r2SCAN+rVV10 gives the band of the bend of CH bonded to two C and Co (mixed with the C-C stretch of CH bonded to two C and Co; the highest in wavenumber of 6 such; 2 modes per cell) at the reacting site after the step CoCp(CO)2 → Co(C5H5)(CO)* + CO* on bare Rh(111) (1.0 nm² cell) (remark: not checked against measurements; the product may have lower forms) an infrared intensity (per cell, field normal to the surface) of 0.3 km/mol.
PBEsol ΔSCF on r2SCAN+rVV10 geometries gives a B atom (in B2H6; bonded to 4 H) of reacted B2H6 (rearranged) on hydroxyl-covered wurtzite-type ZnO(0001) bearing 5.6 bridge-bonded OH groups per square nanometer (0.92 nm⁻² coverage) (remark: not checked against measurements; the slab has an unscreened polarization field; other products may be lower) a core-level B 1s binding-energy shift (relative to B bonded to 4 H and B in gaseous B2H6) of -4.86 eV.
LAK on r2SCAN geometries predicts that an O atom (bonded to 2 Ga and 1 Zn at 1.83 to 2.02 Å) in amorphous Ga-Zn mixed oxide with a molar Ga-to-Zn ratio of 2:1 (quenched sample no. 7, free of defects) (remark: such values missed their lab check; a learned potential made the glass) has a quadrupole coupling C_Q of ¹⁷O of 4.69 MHz.
r2SCAN+rVV10 gives a bilayer of WSiGeN4 (N-Ge-N-W-N-Si-N from the bottom) on WSiGeN4 (N-Si-N-W-N-Ge-N from the bottom) with its upper layer shifted 5/12 of the cell's long diagonal from AbBcBbA AbBcBbA stacking (sites lettered from the bottom, anions in capitals, AbBcBbA BcCaCcB is at 1/3) (remark: not checked against measurements) an energy relative to AbBcBbA BcCaCcB stacking of 8.64 meV per unit cell, an interlayer spacing between the facing atomic planes of 2.903 Å and an electrostatic potential step (vacuum above minus below) of 60.3 mV.
HSE06 on r2SCAN geometries gives an H atom (neighbours Zn at 1.72 Å (which has 3 O), Zn at 1.79 Å (3 O); nearest O at 2.59 and 2.70 Å) at an O vacancy holding one H (charge 0; as H on metal; the missing O was bonded to 1 In, 1 Ga and 2 Zn; nearest metals Ga at 1.6 Å, In at 2.0 Å, Zn at 2.6 Å, Zn at 2.7 Å and Zn at 2.7 Å) in a-In–Ga–Zn–O with cation ratio In:Ga:Zn = 5:1:6 (remark: not checked against measurements; a learned potential made the glass; it may ionize in a larger cell; this form is never the stable one in HSE06) an isotropic ¹H hyperfine coupling of 99 MHz, a principal ¹H hyperfine value (smallest in size) of 94.0 MHz, a principal ¹H hyperfine value (middle in size) of 96.0 MHz and a principal ¹H hyperfine value (largest in size) of 107 MHz.
DFT-LDA gives Co substituted on the Al site at the Al<sub>3</sub>Sc (L1₂) Σ3 (112)[1-10] symmetric tilt boundary (segregant areal density 1.22 nm^-2) (remark: the functionals differ on the solute's moment) a magnetic moment of the Co solute of 0.00 μB.
r²SCAN predicts that an extra Bi atom in amorphous W2C (relaxed from the largest voids, mean over sites) (remark: this method missed its lab check; a learned potential made the glass; an estimate, as the glass settled further at some sites; other atoms move most in some hops; single hops understate the barrier to diffusion) has a solution energy at the easiest hop's saddle (against bulk Bi) of 6.22 eV.
rev-vdW-DF2 predicts that the transition-state structure for H diffusing into RuAl(110) (Al/Ru termination) (weakest-bound H_ads of 8 per cell (10.5 atoms nm⁻²), between its minimum-energy sites on the surface and in the first 2.15 Å below, coadsorbates staying on the surface) has a height of H above the clean surface's top atoms of -0.81 Å, a distance from H to the nearest Ru of 1.65 Å, a distance from H to the nearest Al of 1.96 Å, a distance from H to the nearest other H of the layer of 2.94 Å and a Bader charge of H of -0.46 e.
PBEsol ΔSCF on r2SCAN+rVV10 geometries gives a surface Ga atom (bonded to 3 O, and to C of the adsorbate; 0.1 Å above the adsorbate-free surface's top heavy atom; one of 2 alike) beside reacted AlEt3 (split into C4H10Al (on Ga and O) and C2H5 (on Ga)) on beta-Ga<sub>2</sub>O<sub>3</sub> (010) (clean surface) (0.73 nm⁻² coverage) (remark: its lab check passed, but had no case like this; the surface is metastable, as it has a lower form; its calibration, in a metal, may not carry over; other products may be lower) a core-level Ga 2p3/2 binding energy (from the vacuum level of the adsorbate-free surface, calibrated to one measured line) of 1122.65 eV.
r²SCAN gives Zn at the Cu(111)/C-terminated 3C-SiC(-1-1-1) coincidence interface (solute at its lowest-energy site, one per 0.72 nm², with SiC strained -1.4% and -1.4% to fit a 13:9 surface-cell match at 13.9° rotation) (remark: an idealized interface, with no sites tried inside the SiC) a shortest Zn-C distance from the solute of 2.30 Å, a shortest Zn-Cu distance from the solute of 2.42 Å, a shortest Zn-Si distance from the solute of 2.78 Å, a Bader charge of the Zn solute of 0.54 e and a Voronoi volume of the Zn solute of 11.6 Å³.
r²SCAN gives Ag incorporated on the Ge sublattice in rutile germanium dioxide [P4<sub>2</sub>/mnm] (total magnetic moment 1 μB for q = 0 and 2 μB for q = -1) (remark: such energies were too low in their lab check) a vertical emission energy if radiative (electron capture at charge 0) of 0.79 eV, a vertical photoionization energy (electron release from charge -1) of 2.37 eV, a vertical emission energy if radiative (hole capture at charge -1) of 0.14 eV and a vertical photoionization energy (hole release from charge 0) of 1.71 eV.
HSE06 ΔSCF on r2SCAN+rVV10 geometries predicts that an F atom (in F5Mo; bonded to Mo, and to In of the surface; F-Mo 1.95 Å, F-surface In 2.23 Å) of reacted MoF6 (split into F5MoO (with O from the slab, on In) and F (on In)) on fluorinated bixbyite In2O3(111), with 3.4 bridging F per nm² (coverage 0.56 per nm²) (remark: its lab check passed, but had no case like this; other products may be lower) has a core-level F 1s binding energy (from the vacuum level of the adsorbate-free surface, calibrated to one measured line) of 691.31 eV.
RPBE//rev-vdW-DF2 predicts that Zr(CH3)Cp adsorbed on Al-terminated D023-ZrAl3(110) (remark: the same calculation in rev-vdW-DF2 missed its lab check) has a formation energy (against Zr(s), CH4(g) and H2(g)) of 5.28 eV.
PBEsol on rescaled r2SCAN geometries predicts that a self-supporting film (orientation (11-20), thickness 1.48 nm) of intermetallic Pd<sub>2</sub>Al<sub>3</sub> [P-3m1] (number of atomic layers: 7, T: 300 K, transport axis: [1-100]) (remark: not checked against measurements) has a ballistic conductance per width of 10.5 G₀/nm, a ballistic conductance per cross-sectional area of 0.551 ×10¹⁵ S/m², a ratio to the bulk's ballistic conductance per area of 0.967 and a ratio to the bulk's conductivity (at the same constant relaxation time) of 0.629.
r2SCAN+rVV10//rev-vdW-DF2 gives the reaction Ru(C2H5)Cp(CO)2* → Ru(C2H4)Cp(CO)2* + H* on Ru(10-15) precovered with 1.8 (Cp) per nm² (periodic surface cell of 1.69 square nanometres) (remark: the same calculation in rev-vdW-DF2 missed its lab check on clean surfaces' barriers; the barrier may be far too high, as the path may not begin at the reactant's lowest pose) an activation barrier from the adsorbed reactant of 1.04 eV and an energy of the transition state relative to the gas-phase reactant of -2.51 eV.
RPBE on r2SCAN geometries predicts that Ge diffusing by the vacancy mechanism in zirconium diboride [P6/mmm] (Zr sublattice, paired with V_Zr, rich limits at the elemental references or the onset of spontaneous vacancy formation, other compounds not considered) (remark: the same calculation in r2SCAN missed its lab check; may not be converged with the cell's size; diffusion in real samples may be far faster) has an activation energy of diffusion with equilibrium vacancies (Zr-rich) of 8.74 eV and an activation energy of diffusion with equilibrium vacancies (B-rich) of 5.75 eV.
optB88-vdW//rev-vdW-DF2 predicts that the reaction chd* → cyclo[CH2CHCHCHCHCH]* + H* on Si/Ti-terminated Ti5Si3(0001) (chd: 1,3-cyclohexadiene) (remark: not checked against measurements; the program warned about an electronic state) has a reaction energy (each species adsorbed separately) of -0.93 eV.
harmonic transition-state theory on RPBE//rev-vdW-DF2 gives the reaction TiF<sub>4</sub>* + Al* -> TiF<sub>3</sub>* + AlF* on aluminum-terminated Al<sub>3</sub>Ti(110) precovered with 17.1 Al/nm² (periodic surface cell of 1.4 square nanometres) (remark: the surface itself rearranges; the layer rearranges into a higher form than its reference, and a lower one may exist; a structure isn't fully relaxed; the barrier may be too low, as DFT didn't follow the whole path; DFT didn't follow the whole path; may be too fast, as any rise to the separated fragments isn't counted) a log10 of the forward rate constant in s⁻¹ (200 °C, per site at unit coverages) of 13.0, a log10 of the forward rate constant in s⁻¹ (300 °C, per site at unit coverages) of 13.1 and a log10 of the forward rate constant in s⁻¹ (400 °C, per site at unit coverages) of 13.1.
r2SCAN on HSE06 geometries gives La incorporated on the Zr sublattice adjacent to N incorporated on the O sublattice in zircon-type ZrSiO<sub>4</sub> (charge 0, spin 1, about Cs symmetry, nucleus: O with 1 Si at 1.60 Å and 2 Zr at 2.14 to 2.27 Å, 2.69 Å from the atom with the most spin, mean of 2 alike) (remark: the ground state is unsure; in a test radical the isotropic part was over 25% off the all-electron value) an isotropic ¹⁷O hyperfine coupling a of -2.70 MHz and an axial ¹⁷O hyperfine coupling b (A∥ = a + 2b) of -3.60 MHz.
r2SCAN+rVV10 predicts that an As dangling bond (backed by one Al, one Ga and one In) near the interface of Al<sub>2</sub>O<sub>3</sub> on As-terminated In<sub>0.5</sub>Ga<sub>0.5</sub>As(001) (1.0 Å into the In0.5Ga0.5As from interface 2, the lower As-terminated (001) face of In0.5Ga0.5As against Al2O3, total charge 0, reaction: As-H + NH3 → As-NH2 + H2) (remark: one path at one site in one model; not checked against measurements) has a forward barrier of 2.30 eV, a reverse barrier of 0.92 eV and a reaction energy (final less initial state) of 1.37 eV.
RPBE//rev-vdW-DF2 gives the dissociation of Si<sub>3</sub>H<sub>8</sub>* into SiH<sub>3</sub>SiH<sub>2</sub>SiH<sub>2</sub>* and H* on the Si-terminated TaSi<sub>2</sub>(10-12) surface precovered with 11.8 Si atoms/nm² (periodic surface cell of 1.53 square nanometres) (remark: not checked against measurements) a reaction energy (each species adsorbed separately) of -1.30 eV.
HSE06 on r2SCAN geometries predicts that an O atom (bonded to 1 Ga and 2 Zn; 3.20 Å from the defect) at an O vacancy (charge +2; the missing O was bonded to 1 Ga and 3 Zn; nearest metals Ga at 2.1 Å, Zn at 2.7 Å, Zn at 2.8 Å, Zn at 2.9 Å and Ga at 3.2 Å) in amorphous Ga-Zn mixed oxide with a molar Ga-to-Zn ratio of 1:1 (remark: such values missed their lab check; a learned potential made the glass; includes a lasting rearrangement of the glass) has a quadrupole coupling C_Q of ¹⁷O of 5.82 MHz.
harmonic transition-state theory on r2SCAN+rVV10//rev-vdW-DF2 predicts that the reaction CH3CH2CH3* → CH3CH2CH2* + H* on Co/Si-terminated CoSi2(110) (remark: the same calculation in rev-vdW-DF2 missed its lab check on barriers) has a log10 of the forward rate constant in s⁻¹ (200 °C) of 2.3, a log10 of the forward rate constant in s⁻¹ (300 °C) of 4.0, a log10 of the forward rate constant in s⁻¹ (400 °C) of 5.2, a log10 of the backward rate constant in s⁻¹ (300 °C, per site at unit coverages) of 4.2 and a log10 of the reaction probability per collision from the gas (300 °C) of -7.8.
rev-vdW-DF2 predicts that AlCpCl adsorbed on Al/Cu-terminated η2-CuAl(001) (axes b < c < a) has a net Bader charge on the adsorbate of -0.01 e, a work function change on adsorption (one adsorbate per 1.23 nm²) of -0.38 eV and a highest harmonic wavenumber of the adsorbate of 3155 cm-1.
HSE06 on r2SCAN geometries gives an O atom (neighbours Zn at 1.86 Å (which has 4 O), Zn at 1.92 Å (4 O), In at 1.99 Å (4 O); 2.61 Å from the defect) at interstitial H (charge -1; as H on metal; nearest metals Zn at 1.7 Å, Zn at 1.8 Å, In at 3.0 Å, Ga at 3.0 Å and In at 3.2 Å) in a-In–Ga–Zn–O with cation ratio In:Ga:Zn = 2:1:2 (remark: such values missed their lab check; a learned potential made the glass; usually not the lowest form at this charge) a quadrupole coupling C_Q of ¹⁷O of 6.09 MHz and a field-gradient asymmetry η of 0.55.
r2SCAN on r2SCAN+rVV10 geometries gives a surface Ti atom (bonded to 4 O and Cl, and to F of the adsorbate; 2.6 Å below the adsorbate-free surface's top heavy atom) beside reacted F2 (split into 2 × F (on Ti)) on chlorinated rutile TiO2(110), with 2.6 terminal Cl and 2.6 bridging Cl per nm² (0.87 nm⁻² coverage) (remark: other products may be lower; less sure, as electrons probably drifted into a level that the hole pulls down) a Bader charge of Ti (with the core hole, counting its charge) of 2.08 e.
RPBE predicts that a single Co adatom on TiN(111), with a full layer of NH in the places of the next N (remark: the same calculation in r2SCAN+rVV10 missed its lab check on metal adatoms; the adatom is metastable, as it's lower once it enters or rearranges the surface; it has partly or wholly broken a bond of the surface; an idealized termination) has an adsorption energy from the free atom (negative if bound) of -2.441 eV.
HSE predicts that Ga incorporated on the Hf sublattice adjacent to N incorporated on the O sublattice in ordered Hf<sub>0.5</sub>Zr<sub>0.5</sub>O<sub>2</sub> [Pc] (polar orthorhombic phase, Hf and Zr in alternate (001) planes, charge -1, spin 1/2, on the O site with 2 Hf and 1 Zr at a mean 2.11 Å, about C1 symmetry, nucleus: Zr with 6 O at 2.02 to 2.31 Å and 1 N at 2.25 Å, 2.25 Å from the atom with the most spin) (remark: this charge is never the stable one; the isotropic part is numerically unsure by about 3 MHz; the isotropic part lacks core polarization) has a principal ⁹¹Zr hyperfine value (smallest in size) of 8.67 MHz, a principal ⁹¹Zr hyperfine value (middle in size) of 10.5 MHz and a principal ⁹¹Zr hyperfine value (largest in size) of 11.2 MHz.
PBEsol on HSE06 geometries gives Sb on Si's site next to Se on Si's site in diamond cubic Si [Fd-3m] (charge 0, spin 1/2, about C3v symmetry, nucleus: Si with 4 Si at 2.35 to 2.36 Å, 3.86 Å from the atom with the most spin, mean of 3 alike) (remark: probably depends on the cell's size) a net spin on the atom (in its Voronoi cell) of 0.010 electrons.
HSE06-D3(BJ)//r2SCAN+rVV10 predicts that the reaction N-H* + Sn(iPr)(NMe2)3 → N-Sn(iPr)(NMe2)2* + HNMe2 (first ligand exchange) on β-Si3N4(0001) with 6.0 NH2 and 6.0 NH per nm² (1.50 nm² cell) (remark: not checked against measurements; includes a rearrangement after desorption) has a desorption energy of the gaseous product of -0.58 eV.
PBEsol ΔSCF on r2SCAN+rVV10 geometries gives a C atom (in C4H8O; bonded to 2 H and 2 C; one of 2 alike) of reacted butanal (inserted into a surface Si-O bond) on dehydrated amorphous SiO<sub>2</sub> with strained, exposed Si sites and 1.4 free OH/nm² (0.69 nm⁻² coverage) (remark: not checked against measurements; one small patch, and a learned potential made the glass; the surface is metastable, as it has a lower form; other products may be lower) a core-level C 1s binding-energy shift (relative to C bonded to 2 H and 2 C in gaseous butanal, a mean over 2 such atoms) of -0.74 eV.
r²SCAN gives Be incorporated on the Ga sublattice adjacent to F incorporated on the N sublattice in hexagonal gallium nitride (charge +1, Cs symmetry, local vibrational mode: the 4th highest of 5, in a phonon gap) (remark: its lab check passed, but had no case like this) a harmonic wavenumber of 464 cm-1.